Computed values

[PBE+D3(BJ)] TiTaTe4 in P-3m1, neutral Ta(Te) defect (next to 3 Ta), 24-atom cell: density of states within about 0.4 eV of the Fermi level = 0.583 states/eV per atom
[DFT-r2SCAN] C15 ScAl2, Zr(Sc) defect, 1 in 8: density of states within about 0.4 eV of the Fermi level = 0.469 states/eV per atom
[DFT (LDA)] Hf4C3N in Pm-3m, Se(C) defect, 1 in 12: density of states within about 0.4 eV of the Fermi level = 0.197 states/eV per atom
[GFN1-xTB (tight binding)] TiMoS4 in P-6m2 (remark: doubtful: it relaxed to a cell whose proportions differ from the given one's by over 8%): density of states within about 0.4 eV of the Fermi level = 0.436 states/eV per atom
[LDA+SOC] RuCoAl2 in R-3m: density of states within about 0.4 eV of the Fermi level = 0.687 states/eV per atom
[PBE+D3(BJ)] MoReSn2S8 in P3m1, neutral S(Sn) defect (site 2 of 2), 36-atom cell: density of states within about 0.4 eV of the Fermi level = 0.268 states/eV per atom
[DFT-PBE] FeCoNi in P3m1, under +1.5% of biaxial strain in the (0001) plane: density of states within about 0.4 eV of the Fermi level = 1.219 states/eV per atom, spin polarisation near the Fermi level = -65.50 %, largest spin moment on one atom = 2.576 μB
[DFT-PBE] Hf6ZrC4N3 in R3m: density of states within about 0.4 eV of the Fermi level = 0.199 states/eV per atom
[DFT-r2SCAN] Ca3La3CdPb in R-3m: density of states within about 0.4 eV of the Fermi level = 0.928 states/eV per atom, shear modulus (Hill average) = 18.90 GPa, Young's modulus (Hill average) = 47.10 GPa, elastic constant C11 = 56.27 GPa, elastic constant C12 = 17.63 GPa, elastic constant C13 = 17.15 GPa
[DFT-PBE] rhombohedral Bi, neutral H(i) defect, 32-atom cell: density of states within about 0.4 eV of the Fermi level = 0.271 states/eV per atom
[DFT (LDA)] C11b Hf2Cu, under -0.8% of biaxial strain in the (001) plane: density of states within about 0.4 eV of the Fermi level = 0.589 states/eV per atom
[DFT-r2SCAN] W2C in Pbcn, neutral W(i) defect, 24-atom cell: density of states within about 0.4 eV of the Fermi level = 0.424 states/eV per atom
[DFT-PBEsol] NbRu3 in P4/mmm, Cu(Ru) defect (site 2 of 2), under -1.6% of biaxial strain in the (001) plane, 8.33% Cu: density of states within about 0.4 eV of the Fermi level = 0.945 states/eV per atom
[DFT-r2SCAN] ThGeSe in I4/mmm, Cl(Se) defect, 25% Cl: density of states within about 0.4 eV of the Fermi level = 0.255 states/eV per atom
[DFT-PBEsol] Pd5Pt7Zn2Al2 in I-42m: density of states within about 0.4 eV of the Fermi level = 0.750 states/eV per atom, energy of mixing from Pt6ZnAl and Pd6ZnAl in the P4/mmm structure = -5.062 meV/atom
[DFT-PBEsol] HfTaC2 in P4/mmm, N(C) defect (next to 2 Hf and 4 Ta), 25% N: density of states within about 0.4 eV of the Fermi level = 0.287 states/eV per atom
[r2SCAN+D3(BJ)] SrCaAl2O6 in P4/mmm, neutral Va(Al) defect, 30-atom cell (remark: doubtful): density of states within about 0.4 eV of the Fermi level = 0.360 states/eV per atom
[DFT-PBEsol] InBSb2 in P-4m2, Ge(In) defect, 1 in 8 (remark: doubtful): density of states within about 0.4 eV of the Fermi level = 0.211 states/eV per atom
[DFT-r2SCAN] MgSc4CdAl2 in R-3m: density of states within about 0.4 eV of the Fermi level = 0.646 states/eV per atom
[DFT-PBE] GeGaSbTe4, Sn(Ge) defect in a sheet, 1 in 4: density of states within about 0.4 eV of the Fermi level = 0.413 states/eV per atom
[MS2] Pd2Si in I4/mmm, Pt(Pd) defect, under +1.5% of biaxial strain in the (001) plane, 1 in 16: density of states within about 0.4 eV of the Fermi level = 0.399 states/eV per atom
[DFT (LDA)] ScTiH4 in R-3m, neutral Va(Ti) defect, 24-atom cell: density of states within about 0.4 eV of the Fermi level = 0.268 states/eV per atom
[DFT (LDA)] hcp Zn(10-11) surface in P6_3/mmc, 8.3 Å film: density of states within about 0.4 eV of the Fermi level = 0.279 states/eV per atom
[optB88-vdW] Ga4AlAs2Sb3 in R3m, neutral Va(Sb) defect (next to 1 Al and 3 Ga), 30-atom cell: density of states within about 0.4 eV of the Fermi level = 0.164 states/eV per atom